Simulation summary

ZnBeSe2(110) [Pna2_1, No. 33], terminated by ZnSe over ZnSe, from the bulk band edges; HSE06; electron affinity 2.58 eV
Zn2BeO3 [Imm2], (010) surface, ending in Zn over O, from the bulk band edges; HSE06; electron affinity 3.23 eV
CdSb2(010) [Pna2_1, No. 33], terminated by Cd over Sb and Sb, from the bulk band edges; HSE06; electron affinity 3.25 eV
double perovskite strontium yttrium tantalate(001), terminated by O over 2 Sr, from the bulk band edges; HSE06; electron affinity -0.26 eV
Cs2Zn(N3)4(100) [Pca2_1, No. 29], terminated by Cs over 3 N, from the bulk band edges; r²SCAN; electron affinity 0.29 eV
Sr2PtIrO6(100) [C2/m, No. 12], terminated by Sr over O, from the bulk band edges; r²SCAN (remark: The ionisation energy lies outside the usual range, so it may be wrong); electron affinity 0.77 eV
La3RhO6 [R-3], (21-34) surface, ending in La3RhO6 over La3RhO6, from the bulk band edges; r²SCAN; electron affinity 1.54 eV
TiTa3O6(21-34) [R-3, No. 148], terminated by TiTa3O6 over TiTa3O6, from the bulk band edges; r2SCAN+U; electron affinity 3.06 eV
AgInAl4Te8(001) [C2, No. 5], terminated by half a plane of Te over Al, Te, Te and InAl, from the bulk band edges; r2SCAN+rVV10; electron affinity 4.34 eV
diopside (calcium magnesium metasilicate), (010) slab, terminated by half a plane of O over Ca, from the bulk band edges; HSE06; electron affinity 1.45 eV
rock-salt lead selenide(210), terminated by PbSe over PbSe, from the bulk band edges; HSE06; electron affinity 3.86 eV [experimental value: PbSe (Fm-3m): electron affinity = 4.2 eV]
zinc sulfide(11-20) [P3m1, No. 156], terminated by ZnS over ZnS, from the bulk band edges; HSE06; electron affinity 3.39 eV [experimental value: ZnS (cubic, F-43m): electron affinity = 3.9 eV (298 K)]
CaSiTeO6 [P312], (11-20) surface, ending in O over O and O, from the bulk band edges; r²SCAN; electron affinity 3.97 eV
LiPdGaF6(10-10) [P-31c, No. 163], terminated by half a plane of Pd2F4 over LiGaF4, from the bulk band edges; HSE06; electron affinity 4.67 eV
CuInSnSe4(001) [I-4, No. 82], terminated by Sn over 2 Se, from the bulk band edges; r2SCAN+rVV10; electron affinity 4.07 eV
GaIrS(011) [Pmn2_1, No. 31], terminated by S over Ir, from the bulk band edges; HSE06; electron affinity 4.48 eV
antifluorite dimagnesium carbide(111), terminated by Mg over C, from the bulk band edges; r²SCAN; electron affinity 1.95 eV
Zn2Sn2Sb3As(100) [C2, No. 5], terminated by half a plane of Sb over ZnSn, from the bulk band edges; HSE06; electron affinity 4.34 eV
Bi3AsSe3(10-1) [P2_1/m, No. 11], terminated by Se over Se and Bi, from the bulk band edges; HSE06; electron affinity 4.83 eV
Cu3VTe2Se2(110) [Cmm2, No. 35], terminated by half a plane of Cu over Te, from the bulk band edges; r²SCAN; electron affinity 3.62 eV
K3BAs2 [C2/c], (110) surface, ending in KAs over K, from the bulk band edges; r2SCAN+rVV10; electron affinity 1.36 eV
pentacalcium trialuminate(010) [Cmc2_1, No. 36], terminated by 2 O (out of CaO2) over half a plane of Al2O2, Ca (out of CaO2) and 2 O, from the bulk band edges; HSE06; electron affinity 1.41 eV
LaCuOSe [P4/nmm], (100) surface, ending in LaCuOSe over LaCuOSe, from the bulk band edges; r²SCAN; electron affinity 1.86 eV
Ruddlesden-Popper Ba2ZrO4(101), terminated by half a plane of O over Ba, from the bulk band edges; r²SCAN; electron affinity 0.70 eV
ν-samarium borate(001), terminated by 2 O over Sm, from the bulk band edges; r²SCAN (remark: 4f levels left out); electron affinity 0.70 eV
ordered Cd0.75Zn0.25O(100) [Pmn2_1, No. 31], terminated by CdZnO2 over O, from the bulk band edges; HSE06; electron affinity 5.57 eV
titanyl sulfate(021) [C2/c, No. 15], terminated by O (out of TiO) over half a plane of O, S (out of O2S), 2 O, O, Ti, O, half a plane of O and S, from the bulk band edges; r²SCAN; electron affinity 7.11 eV
half-Heusler ZrPtSn(111), terminated by Sn over Pt, from the bulk band edges; r²SCAN; electron affinity 3.54 eV
nitratine (sodium nitrate), (10-11) slab, terminated by half a plane of NaO2 over NO, from the bulk band edges; r²SCAN; electron affinity 2.99 eV
Aurivillius-phase Bi2W2O9(010) [Pbcn, No. 60], terminated by 2 O over 4 O, from the bulk band edges; r²SCAN; electron affinity 4.71 eV
CaBiO3(11-20) [R3, No. 146], terminated by 2 O over O, from the bulk band edges; HSE06; electron affinity 4.22 eV
Sr3Mg2Cu2As4(01-11) [P-3m1, No. 164], terminated by Sr (out of SrAs) over Cu, As (out of SrAs) and As, from the bulk band edges; HSE06; electron affinity 1.21 eV